Simulation summary

## PbCu₄Ti₂ in Cmcm
DFT (r2SCAN) results
heat of formation: 0.06 eV/atom